DFT results

Q: What does optB86b-vdW on r2SCAN geometries give for interstitial Fe (Fe_i) in TiSi2 in #63 (remark: not checked against measurements)?
A: The heat of solution of Fe from bulk iron is -0.03 eV.